DFT results

| compound | symmetry | case | method | calculated gap at face [eV] |
|---|---|---|---|---|
| orthorhombic strontium calcium silicide (SrCaSi) | Pnma, #62 | (101) facet, terminated by SrSi over Sr | r2SCAN meta-GGA | 0.39 |
| monoclinic Bi$_{2}$AsS$_{2}$(20$\bar{3}$) slab | C2/m, #12 | terminated by S over S and As | r2SCAN+rVV10 | 0.45 |
| L21 Fe$_{2}$NbAl(110) slab | - | terminated by Fe$_{2}$NbAl over Fe$_{2}$NbAl | r2SCAN meta-GGA | 0.00 |
| monoclinic cobalt vanadium selenide (CoV$_{2}$Se$_{4}$) | C2/m, #12 | (40$\bar{1}$) facet, terminated by Co$_{0.5}$Se$_{0.5}$ (out of CoSe$_{2}$) over half a layer of V, half a layer of Se, half a layer of Se, half a layer of V, Co$_{0.5}$Se$_{1.5}$ (out of CoSe$_{2}$) and V | r2SCAN meta-GGA | 0.00 |
| rhombohedral Ba$_{2}$NCl(10$\bar{1}$1) slab | R$\bar{3}$m, #166 | terminated by half a layer of Cl over Ba | r2SCAN+rVV10 | 1.17 |
| LiNO3(0001) surface | R-3c | top layer a half-occupied layer of Li, then NO3 | r2SCAN meta-GGA | 3.24 |
| CaSeO4 | I41/a | (112) surface, ending in O over O, O and O | r2SCAN meta-GGA | 3.99 |
| Sr2Cu(BO3)2 | P21/c | (001) surface, ending in half a plane of Cu over O | r2SCAN meta-GGA | 0.40 |
| chalcopyrite AgAlS$_{2}$(102) slab | I$\bar{4}$2d, #122 | terminated by S over Ag$_{2}$Al$_{2}$S$_{2}$ | r2SCAN meta-GGA | 1.89 |
| rock-salt NaBr(210) slab | - | terminated by half a layer of NaBr over NaBr | r2SCAN+rVV10 | 4.86 |
| SbAs3Te6 | P21/m | (10-2) surface, ending in Te over SbTe | r2SCAN+rVV10 | 0.43 |
| ZnSnAsP | I212121 | (011) surface, ending in half a plane of As over Zn | r2SCAN meta-GGA | 0.64 |
| tetragonal cadmium zinc telluride (CdZnTe$_{2}$) | P$\bar{4}$m2, #115 | (112) facet, terminated by Te over CdZn | r2SCAN+rVV10 | 1.38 |
| trigonal CaSnTeO$_{6}$(0001) slab | P$\bar{3}$1c, #163 | terminated by half a layer of Ca over 3 O | r2SCAN meta-GGA | 3.24 |
| RbCuO2 | Cmcm | (100) surface, ending in RbCuO2 over RbCuO2 | r2SCAN meta-GGA | 0.80 |
| BaBi2S4 | Cmcm | (100) surface, ending in BaBi2S4 over BaBi2S4 | r2SCAN+rVV10 | 1.17 |
| orthorhombic barium iron sulfide (Ba$_{5}$Fe$_{4}$S$_{11}$) | Pmn2$_{1}$, #31 | (100) facet, terminated by S over Ba and BaS | r2SCAN+rVV10 | 0.90 |
| monoclinic scandium selenide (Sc$_{2}$Se$_{3}$) | C2/c, #15 | (131) facet, terminated by Sc$_{2}$Se$_{3}$ over Sc$_{2}$Se$_{3}$ | r2SCAN meta-GGA | 0.93 |
| SnSiS3 | P21/c | (100) surface, ending in half a plane of S over Si | r2SCAN+rVV10 | 2.03 |
| monoclinic zirconium vanadium oxide (ZrVO$_{4}$) | C2/m, #12 | (001) facet, terminated by O over O and ZrV | r2SCAN+U | 1.13 |
| monoclinic Ag$_{3}$VO$_{4}$(11$\bar{1}$) slab | - | terminated by half a layer of Ag over O | r2SCAN meta-GGA | 1.16 |
| Ni2Ge(BO3)2 | R-3 | (0001) surface, ending in half a plane of Ge over BO3 | r2SCAN+U+rVV10 | 2.48 |
| orthorhombic calcium vanadium oxide (Ca$_{2}$VO$_{4}$) | Pbam, #55 | (111) facet, terminated by 2 O over CaO | r2SCAN+U | 0.82 |
| orthorhombic MgCd$_{2}$Se$_{2}$S(110) slab | Cmc2$_{1}$, #36 | terminated by MgCdSeS over CdSe | r2SCAN+rVV10 | 1.96 |